Simulation summary

At the PBEsol level, perovskite SrTiO3 with 1 Mg substituting for Ti and 1 O vacancy per 4 formula units (lowest-energy configuration found, zero stress, space group Pm) (remark: not checked against measurements) shows a calculated band gap Eg of 1.78 eV.

According to LDA, monoclinic (P21/c) HfO2 with La on 12.5% of the cation sites and Ta on 12.5% of the cation sites (stress-free, one quasi-random Hf24La4Ta4O64 cell) (remark: not checked against measurements) has a calculated band gap Eg (counting any defect levels) of 3.18 eV.

At the LDA level, the SnS-type phase of monolayer SnS (with +4% biaxial strain applied, after relaxing an initially polar structure) (remark: not checked against measurements) shows a calculated band gap Eg of 1.32 eV.

According to HSE06 on r²SCAN+rVV10 geometries, Pca2₁ ZrO2 with 9.38% Ti on the cation sites (zero stress, one Zr29Ti3O64 SQS supercell, best unconstrained minimum-energy path found for switching 32 f.u.) has a calculated band gap Eg (at the transition state) of 5.02 eV.

At the HSE06 on r²SCAN+rVV10 geometries level, perovskite SrTiO3 with 2 Al substituting for Ti and 1 O vacancy per 8 formula units (lowest arrangement found, stress-free, space group Amm2) (remark: not checked against measurements; its symmetry isn't settled) shows a calculated band gap Eg of 3.16 eV.

At the PBEsol level, polar orthorhombic (Pca21) Hf0.5Zr0.5O2 with Ba on 6.25% of the cation sites and Ta on 12.5% of the cation sites (stress-free, one quasi-random Hf13Zr13Ta4Ba2O64 cell) (remark: not checked against measurements) shows a calculated band gap Eg (counting any defect levels) of 3.10 eV.

At the HSE06 on r²SCAN+rVV10 geometries level, a (001) superlattice of rock-salt MgO and CaO (3 and 1 cation planes in turn, stress-free, space group P4/mmm) (remark: not checked against measurements) shows a calculated band gap Eg of 5.59 eV.

At the LDA level, In-Gd co-doped wurtzite AlN with 12.5% In and 12.5% Gd on the cation sites (σ = 0, single SQS configuration, Al36In6Gd6N48) (remark: the same calculation in HSE06 missed its lab check; 4f levels left out) shows a calculated band gap Eg (counting any defect levels) of 2.67 eV.

At the r²SCAN+rVV10 level, Sc-doped rocksalt GaN with 25% of the cation sites substituted (σ = 0, single SQS configuration, Ga36Sc12N48) (remark: the same calculation in HSE06 missed its lab check) shows a calculated band gap Eg (counting any defect levels) of 2.01 eV.

At the HSE06 on r²SCAN+rVV10 geometries level, Er-substituted Pbca HfO2 (antipolar orthorhombic), Er/(all cations) = 12.5%, compensating O vacancy site fraction = 3.12% (σ = 0, single SQS configuration, Hf28Er4O62) (remark: not checked against measurements; 4f levels left out) shows a calculated band gap Eg (counting any defect levels) of 5.46 eV.

At the HSE06 on r²SCAN+rVV10 geometries level, V,N-codoped polar orthorhombic Hf0.5Zr0.5O2 (Pca2₁) with V on 12.5% of cation sites and N on 6.25% of anion sites (stress-free, one Hf14Zr14V4O60N4 SQS, homogeneous ferroelectric reversal along the tetragonal-mediated path) (remark: the tetragonal structure is distorted) shows a calculated band gap Eg (at the transition state) of 3.39 eV.

At the HSE06 on r²SCAN+rVV10 geometries level, polar orthorhombic (Pca21) Hf0.5Zr0.5O2 with S on 3.12% of the anion sites (stress-free boundary conditions, one quasirandom Hf16Zr16O62S2 simulation cell, whole-cell polarization switching that swaps polar and spacer layers) shows a calculated band gap Eg (at the transition state) of 3.85 eV.